First-principles data

Calculations on a crystalline Ti₃ZrC₄ gate electrode on amorphous Al₂O₃ with r2SCAN with HSE06 band edges (remark: a learned potential made the glass; doubtful) yield an EF − Ev at the interface of 3.799 eV.